Simulation summary

m-O₂Zr, nearest-neighbor Cl_O–N_O pair, charge +3, spin 1/2, on the O site with 3 Zr at a mean 2.09 Å and the O site with 3 Zr at a mean 2.09 Å, about C1 symmetry, nucleus: Cl with 4 Zr at 2.45 to 2.97 Å and 3 O at 2.62 to 2.80 Å, part of the defect, 2.99 Å from the atom with the most spin by DFT-HSE06 (remark: the isotropic part lacks core polarization; in a test radical the isotropic part was over 25% off the all-electron value) → principal ³⁵Cl hyperfine value (smallest in size) 2.78 MHz, principal ³⁵Cl hyperfine value (middle in size) 2.84 MHz, principal ³⁵Cl hyperfine value (largest in size) 6.58 MHz